Computed values

Crystal  Space group  Theory  Volume [Å³/atom]
Pb2HgNpO6  R3  DFT (r2SCAN)  15.8
Fe5Co2  P-1  DFT (r2SCAN)  11.4
hexagonal MnV3S6 (manganese vanadium sulfide)  P6322, #182  DFT (r2SCAN)  17.0
monoclinic Dy2ErIn3Te6 (dysprosium erbium indium telluride)  C2/m, #12  r2SCAN+rVV10  32.9
Na2Fe(CO3)(SO4)  P21/m  r2SCAN+U  12.9
rhombohedral KCu4Sb2 (potassium copper antimonide)  R-3m, #166  DFT (r2SCAN)  20.6
tetragonal Y2PtSi2 (yttrium platinum silicide)  P4/mbm, #127  DFT (r2SCAN)  19.1
monoclinic Ag3Ni3PdO8 (silver nickel palladium oxide)  C2/m, #12  r2SCAN+U  12.3
La2Mg4PtCu  Amm2  DFT (r2SCAN)  23.4
tetragonal CoPdSi (cobalt palladium silicide)  P4/nmm, #129  DFT (r2SCAN)  12.5
tetragonal intermetallic Ni15PdZn4  P4/mmm, #123  DFT (r2SCAN)  11.2
Sc2ZrCo  Cmcm  DFT (r2SCAN)  20.1
hexagonal intermetallic La6ZnBi2  P-62m, #189  r2SCAN+rVV10  33.5
tetragonal ordered CaGa1.5Al2.5  P-4m2, #115  DFT (r2SCAN)  20.3
cubic Co2TiSi (cobalt titanium silicide)  Fm-3m, #225  DFT (r2SCAN)  11.7
tetragonal YHfSi (yttrium hafnium silicide)  P4/nmm, #129  DFT (r2SCAN)  22.4